{"formula": "BaCaMgAu₂", "sg": "I4̄m2", "case": "Zn at the Mg position (ZnMg), 1 in 5", "xc": "vdW-DF2", "substitution energy [eV]": -0.21}
{"formula": "gamma′-trinickel aluminide", "case": "Mn at the Al position (MnAl), 1 in 8", "xc": "DFT-LDA", "remark": "doubtful: it includes the strain energy of another functional's geometry", "substitution energy [eV]": 1.98}
{"formula": "Ag₂Bi₂O₂SSe", "sg": "P4mm", "case": "Pb at the Bi position (PbBi) (site 2 of 2), 1 in 8", "xc": "SevenNet-l3i5+D3(BJ) (machine-learned potential)", "substitution energy [eV]": 0.21}
{"formula": "GeSiN₂O", "sg": "Pmm2", "case": "P at the N position (PN) (next to 1 Ge and 2 Si), 1 in 16", "xc": "r²SCAN+D3(BJ)-ATM", "remark": "doubtful: the cell isn't fully relaxed", "substitution energy [eV]": 2.63}
{"formula": "Cd₅STe₄", "sg": "Cm", "case": "Se at the Te position (SeTe) (site 2 of 4), 1 in 12", "xc": "r²SCAN+D4", "remark": "doubtful: it includes the strain energy of another functional's geometry", "substitution energy [eV]": -0.39}
{"formula": "Mg₃Sc₃Rh₂", "sg": "P6̄2m", "case": "Hf at the Sc position (HfSc), 1 in 9", "xc": "GGA-PBEsol", "substitution energy [eV]": 0.23}
{"formula": "CuAlSeTe", "sg": "Cc", "case": "P substituting for Te, 1 in 10", "xc": "HSE06 hybrid DFT", "remark": "doubtful: it includes the strain energy of another functional's geometry", "substitution energy [eV]": 1.27}
{"formula": "In₃Ga₃Se₈", "sg": "R3̄m", "case": "S at the Se position (SSe) (next to 2 Ga and 2 In), 1 in 16", "xc": "r²SCAN+D3(BJ)-ATM+SOC", "remark": "doubtful: it includes the strain energy of another functional's geometry", "substitution energy [eV]": -0.22}
{"formula": "In₇AlP₄As₄", "sg": "Cm", "case": "Se at the P position (SeP) (site 2 of 4), 1 in 12", "xc": "r2SCAN meta-GGA", "remark": "doubtful", "substitution energy [eV]": 0.19}
{"formula": "Bi₃SbSe₃Te₃", "sg": "Cm", "case": "As at the Bi position (AsBi) (site 1 of 3), 1 in 12", "xc": "r²SCAN+D3(BJ)", "substitution energy [eV]": 0.80}
{"formula": "Nb₂WReSe₈", "sg": "Pmm2", "case": "Bi at the Re position (BiRe), 1 in 4", "xc": "r2SCAN meta-GGA", "remark": "doubtful: it includes the strain energy of another functional's geometry", "substitution energy [eV]": 0.72}
{"formula": "α-gadolinium(III) sulfide", "case": "Se at the S position (SeS) (site 3 of 3), 1 in 24", "xc": "GGA-PBEsol", "substitution energy [eV]": 0.56}
{"formula": "InGa₅Sb₆", "sg": "P2", "case": "Si at the Sb position (SiSb) (next to 3 Ga and 1 In), 1 in 12", "xc": "r2SCAN meta-GGA", "remark": "doubtful", "substitution energy [eV]": 0.87}
{"formula": "Pd5Al6", "sg": "C2/m", "case": "Zn substituting for Al (12-fold site), 1 in 30", "xc": "GAM", "remark": "doubtful: it includes the strain energy of another functional's geometry", "substitution energy [eV]": 0.25}
{"formula": "Cd₄ZnSe₂Te₃", "sg": "C2", "case": "As at the Te position (AsTe) (site 3 of 3), 1 in 9", "xc": "GGA-PBEsol", "substitution energy [eV]": 1.36}
{"formula": "Ruddlesden-Popper Ba₂ZrO₄", "case": "W at the Zr position (WZr), 1 in 5", "xc": "DFT-LDA", "remark": "doubtful: it includes the strain energy of another functional's geometry", "substitution energy [eV]": 4.94}
{"formula": "M-type gadolinium orthotantalate", "case": "Na at the Ta position (NaTa), 1 in 4", "xc": "MS1", "remark": "doubtful: it includes the strain energy of another functional's geometry", "substitution energy [eV]": 12.23}
{"formula": "aluminum orthoarsenate (AlAsO₄)", "sg": "Cmmm", "case": "F at the O position (FO) (next to 2 Al and 1 As), 1 in 32", "xc": "r²SCAN+rVV10", "substitution energy [eV]": 0.60}
{"formula": "Y₂CrFe", "sg": "R3m", "case": "Mn at the Cr position (MnCr), 1 in 7", "xc": "r²SCAN+rVV10", "substitution energy [eV]": -0.42}
{"formula": "L12 VPd₃", "case": "Mg at the Pd position (Mg_Pd), 1 in 24", "xc": "GGA-PBEsol", "remark": "doubtful", "substitution energy [eV]": -0.08}
{"formula": "In₂GaP₂As", "sg": "Cm", "case": "Ge at the P position (GeP) (site 2 of 4), 1 in 12", "xc": "r2SCAN meta-GGA", "substitution energy [eV]": 1.68}
{"formula": "Ba2Pd3As3", "sg": "Immm", "case": "Cs substituting for Ba (next to 8 As and 6 Pd), 1 in 8", "xc": "GGA-PBEsol", "substitution energy [eV]": 2.69}
{"formula": "Zr₂Co₁₂P₇", "sg": "P6̄", "case": "Nb at the Zr position (NbZr) (18-fold site), 1 in 4", "xc": "GGA-PBEsol", "substitution energy [eV]": 1.48}
{"formula": "Cu₂HgSnS₂Te₂", "sg": "Fmm2", "case": "Ga at the Hg position (GaHg), 1 in 4", "xc": "AM05", "remark": "doubtful: it includes the strain energy of another functional's geometry", "substitution energy [eV]": -0.45}
{"formula": "LiFeSn2O6", "sg": "C2/c", "case": "Cd substituting for Fe, 1 in 4", "xc": "r²SCAN+rVV10", "remark": "not the ground state; doubtful: it includes the strain energy of another functional's geometry", "substitution energy [eV]": 2.21}
{"formula": "Hg₂SeTe", "sg": "I4̄2d", "case": "S at the Te position (STe), 1 in 8", "xc": "MACE-MPA-0 (machine-learned potential)", "substitution energy [eV]": 0.22}
{"formula": "MgSnPAs", "sg": "I212121", "case": "In substituting for Mg, 1 in 10", "xc": "r²SCAN+D3(BJ)", "substitution energy [eV]": 1.64}
{"formula": "BaPt4In6", "sg": "P-6m2", "case": "Al substituting for In (12-fold site), 1 in 18", "xc": "optB88-vdW", "remark": "doubtful: it includes the strain energy of another functional's geometry", "substitution energy [eV]": -0.40}
{"formula": "B20 nickel monosilicide", "sg": "P2₁3", "case": "Bi at the Si position (BiSi), 1 in 16", "xc": "HSE06 hybrid DFT", "substitution energy [eV]": 3.04}
{"formula": "beta-Mn-type Mo₃Al₂C", "case": "Zr at the Mo position (ZrMo), 1 in 12", "xc": "r2SCAN meta-GGA", "substitution energy [eV]": -1.01}
{"formula": "BaLa₂ZnO₅", "sg": "I4/mcm", "case": "Pb at the Ba position (PbBa), 1 in 4", "xc": "PET-MAD-S 1.6 (machine-learned potential)", "substitution energy [eV]": 4.24}
{"formula": "AgInSe₂O₈", "sg": "C2/m", "case": "S at the O position (SO) (site 2 of 3), 1 in 32", "xc": "r²SCAN+D3(BJ)", "remark": "doubtful: it includes the strain energy of another functional's geometry", "substitution energy [eV]": 1.64}